| formula | space group | system | theory | remark | result |
|---|---|---|---|---|---|
| Ni2BiSbO8 | Imm2 | - | HSE | doubtful: it includes the strain energy of another functional's geometry | formation energy -0.99 eV/atom |
| Zr2CS MAX phase | P63/mmc | - | GGA-PBEsol | - | density of states within about 0.2 eV of the Fermi level 0.213 states/eV per atom |
| Zn3Se2Te | P3m1 | - | GGA-PBEsol | - | calculated widest gap near the Fermi level 0.410 eV; calculated gap between filled and empty levels 0.410 eV |
| Al2Ga2P3Sb | P3m1 | neutral Al-on-Sb antisite defect, 32-atom cell | r²SCAN | doubtful | net spin moment of the cell 0.221 μB; largest spin moment on one atom 0.038 μB |
| tetragonal OsCoSr2O6 | - | (100) face, 5.5 Å film | HSE | doubtful: the cells may be in different spin or electronic states, so their differences needn't come from the stated change | ionization potential 4.69 eV |
| CuNi2Fe3 | C2 | - | PET-OMat-S (machine-learned potential) | - | bulk modulus 141 GPa |
| In4P2AsSb | Cm | S substituting for As (site 2 of 2), 1 in 4 | AM05 | doubtful: it includes the strain energy of another functional's geometry | substitution energy -0.01 eV |
| IrFe5 | P4/mmm | - | GGA-PBEsol | - | magnetic moment 1.92 μB/atom |
| Rh2UGe2 | Cmme | Sn atom occupying a Ge lattice site (5-fold site), 1 in 12 | r²SCAN | not the ground state | density of states within about 0.4 eV of the Fermi level 0.790 states/eV per atom; spin polarisation near the Fermi level 40.96 %; net spin moment of the cell 15.01 μB; largest spin moment on one atom 2.432 μB |
| Fr2Se | Fm-3m | (110) face, 6.0 Å film | PET-MAD-S 1.6 (machine-learned potential) | - | surface energy 0.13 J/m2 |
| ZnIrScY | F-43m | (110) face, 7.1 Å film | optB88-vdW | doubtful: it includes the strain energy of another functional's geometry | surface energy 1.47 J/m2 |
| GaIn4As2Sb3 | Imm2 | (100) face, 8.9 Å film | GGA-PBEsol | - | electron affinity 4.01 eV |